{"compound": "rhombohedral F6 N1 Rb1", "space_group": "R-3, No. 148", "method": "r2SCAN shifted to the HSE06 gap", "refractive index at long wavelengths": 1.55, "electronic permittivity": 2.39, "refractive index at 589 nm": 1.56, "birefringence at long wavelengths": 0.001, "birefringence at 589 nm": 0.001, "Abbe number": 51}
{"compound": "monoclinic sodium niobium oxide Na3NbO4", "space_group": "P2/c, No. 13", "method": "r2SCAN shifted to the HSE06 gap", "refractive index at long wavelengths": 1.86, "electronic permittivity": 3.45, "refractive index at 589 nm": 1.90, "birefringence at long wavelengths": 0.043, "birefringence at 589 nm": 0.047, "Abbe number": 32}
{"compound": "orthorhombic bismuth gallium oxide BiGaO3", "space_group": "Pnma, No. 62", "method": "r2SCAN shifted to the HSE06 gap with spin–orbit coupling", "refractive index at long wavelengths": 2.49, "electronic permittivity": 6.22, "refractive index at 589 nm": 2.63, "birefringence at long wavelengths": 0.049, "birefringence at 589 nm": 0.060, "Abbe number": 14}
{"compound": "orthorhombic Cl1 O3 Sb1 Te1", "space_group": "Pnma, No. 62", "method": "r2SCAN+rVV10 shifted to the HSE06 gap", "refractive index at long wavelengths": 2.10, "electronic permittivity": 4.42, "refractive index at 589 nm": 2.17, "birefringence at long wavelengths": 0.117, "birefringence at 589 nm": 0.135, "Abbe number": 23}
{"compound": "hexagonal copper gold aluminum oxide CuAuAl2O4", "space_group": "P-6m2, No. 187", "method": "r2SCAN shifted to the HSE06 gap with spin–orbit coupling", "refractive index at long wavelengths": 2.52, "electronic permittivity": 6.37, "refractive index at 589 nm": 2.90, "birefringence at long wavelengths": 0.499, "birefringence at 589 nm": 0.899, "onset of direct absorption at 1 per μm [eV]": 2.52}
{"compound": "aeschynite-type YCrWO6", "method": "r2SCAN+U shifted to the HSE06 gap", "refractive index at long wavelengths": 2.20, "electronic permittivity": 4.85, "refractive index at 589 nm": 2.27, "birefringence at long wavelengths": 0.096, "birefringence at 589 nm": 0.116, "Abbe number": 23}
{"compound": "LiMn3Ti2O10", "space_group": "P1", "method": "r2SCAN+U shifted to the HSE06 gap", "refractive index at long wavelengths": 2.25, "electronic permittivity": 5.08, "refractive index at 589 nm": 2.37, "birefringence at long wavelengths": 0.189, "birefringence at 589 nm": 0.241, "Abbe number": 13}
{"compound": "triclinic C2H12N2O16S3U2", "space_group": "P1, No. 1", "method": "r2SCAN+rVV10 shifted to the HSE06 gap", "refractive index at long wavelengths": 1.68, "electronic permittivity": 2.82, "refractive index at 589 nm": 1.70, "birefringence at long wavelengths": 0.047, "birefringence at 589 nm": 0.044, "Abbe number": 37}
{"compound": "orthorhombic lithium manganese oxide LiMnO4", "space_group": "Cmcm, No. 63", "method": "r2SCAN shifted to the HSE06 gap", "refractive index at long wavelengths": 2.30, "electronic permittivity": 5.31, "refractive index at 589 nm": 2.53, "birefringence at long wavelengths": 0.036, "birefringence at 589 nm": 0.076, "onset of direct absorption at 1 per μm [eV]": 2.71}
{"compound": "rhombohedral FrCmTe2", "space_group": "R-3m, No. 166", "method": "r2SCAN+rVV10 shifted to the HSE06 gap", "refractive index at long wavelengths": 2.54, "electronic permittivity": 6.46, "refractive index at 589 nm": 2.95, "birefringence at long wavelengths": 0.127, "birefringence at 589 nm": 0.401, "onset of direct absorption at 1 per μm [eV]": 2.15}
{"compound": "PbGdAgS3", "space_group": "C2/m", "method": "r2SCAN shifted to the HSE06 gap", "refractive index at long wavelengths": 2.83, "electronic permittivity": 8.03, "refractive index at 589 nm": 3.16, "birefringence at long wavelengths": 0.165, "birefringence at 589 nm": 0.334, "onset of direct absorption at 1 per μm [eV]": 2.30}
{"compound": "C10H17NO3", "space_group": "P21", "method": "r2SCAN+rVV10 shifted to the HSE06 gap", "refractive index at long wavelengths": 1.59, "electronic permittivity": 2.54, "refractive index at 589 nm": 1.61, "birefringence at long wavelengths": 0.082, "birefringence at 589 nm": 0.087, "Abbe number": 66}
{"compound": "FeV2O4", "space_group": "C2/c", "method": "r2SCAN+U shifted to the HSE06 gap", "refractive index at long wavelengths": 2.25, "electronic permittivity": 5.07, "refractive index at 589 nm": 2.50, "birefringence at long wavelengths": 0.109, "birefringence at 589 nm": 0.167, "onset of direct absorption at 1 per μm [eV]": 2.34}
{"compound": "monoclinic potassium strontium tantalum oxide K3Sr2TaO6", "space_group": "C2/m, No. 12", "method": "r2SCAN shifted to the HSE06 gap", "refractive index at long wavelengths": 1.81, "electronic permittivity": 3.28, "refractive index at 589 nm": 1.84, "birefringence at long wavelengths": 0.034, "birefringence at 589 nm": 0.036, "Abbe number": 36}
{"compound": "monoclinic Co(H2PO4)2·2H2O", "space_group": "P2_1/c, No. 14", "method": "r2SCAN+U+rVV10 shifted to the HSE06 gap", "refractive index at long wavelengths": 1.58, "electronic permittivity": 2.50, "refractive index at 589 nm": 1.59, "birefringence at long wavelengths": 0.052, "birefringence at 589 nm": 0.053, "Abbe number": 77}
{"compound": "RbCeSnSe3", "space_group": "P21/m", "method": "r2SCAN+rVV10 shifted to the HSE06 gap", "refractive index at long wavelengths": 2.42, "electronic permittivity": 5.86, "refractive index at 589 nm": 2.63, "birefringence at long wavelengths": 0.373, "birefringence at 589 nm": 0.512, "onset of direct absorption at 1 per μm [eV]": 1.71}
{"compound": "tetragonal C24H20BCs", "space_group": "I-42m, No. 121", "method": "r2SCAN+rVV10 shifted to the HSE06 gap", "refractive index at long wavelengths": 1.75, "electronic permittivity": 3.05, "refractive index at 589 nm": 1.79, "birefringence at long wavelengths": 0.077, "birefringence at 589 nm": 0.087, "Abbe number": 23}
{"compound": "triclinic Ag1 Ba1 O8 S2", "space_group": "P-1, No. 2", "method": "r2SCAN shifted to the HSE06 gap", "refractive index at long wavelengths": 1.88, "electronic permittivity": 3.54, "refractive index at 589 nm": 2.30, "birefringence at long wavelengths": 0.317, "birefringence at 589 nm": 1.029, "onset of direct absorption at 1 per μm [eV]": 2.16}
{"compound": "orthorhombic rubidium calcium iodide RbCaI3", "space_group": "Cmcm, No. 63", "method": "r2SCAN shifted to the HSE06 gap with spin–orbit coupling", "refractive index at long wavelengths": 1.87, "electronic permittivity": 3.50, "refractive index at 589 nm": 1.92, "birefringence at long wavelengths": 0.009, "birefringence at 589 nm": 0.011, "Abbe number": 25}
{"compound": "Rb3Zr2P5S18", "space_group": "Cc", "method": "r2SCAN+rVV10 shifted to the HSE06 gap", "refractive index at long wavelengths": 2.20, "electronic permittivity": 4.82, "refractive index at 589 nm": 2.32, "birefringence at long wavelengths": 0.118, "birefringence at 589 nm": 0.156, "Abbe number": 12}
{"compound": "rhombohedral potassium protactinium uranium nitride K4Pa3UN8", "space_group": "R-3m, No. 166", "method": "r2SCAN shifted to the HSE06 gap", "refractive index at long wavelengths": 2.26, "electronic permittivity": 5.09, "refractive index at 589 nm": 2.34, "birefringence at long wavelengths": 0.335, "birefringence at 589 nm": 0.376, "Abbe number": 21}
{"compound": "triclinic NaSn(C2O4)F·H2O", "space_group": "P-1, No. 2", "method": "r2SCAN+rVV10 shifted to the HSE06 gap", "refractive index at long wavelengths": 1.70, "electronic permittivity": 2.89, "refractive index at 589 nm": 1.74, "birefringence at long wavelengths": 0.241, "birefringence at 589 nm": 0.266, "Abbe number": 25}
{"compound": "AlVF5", "space_group": "Immm", "method": "r2SCAN+U shifted to the HSE06 gap", "refractive index at long wavelengths": 1.43, "electronic permittivity": 2.05, "refractive index at 589 nm": 1.44, "birefringence at long wavelengths": 0.003, "birefringence at 589 nm": 0.003, "Abbe number": 96}
{"compound": "monoclinic As1 O6 Rb1 U1", "space_group": "C2/c, No. 15", "method": "r2SCAN shifted to the HSE06 gap", "refractive index at long wavelengths": 1.68, "electronic permittivity": 2.82, "refractive index at 589 nm": 1.70, "birefringence at long wavelengths": 0.069, "birefringence at 589 nm": 0.065, "Abbe number": 39}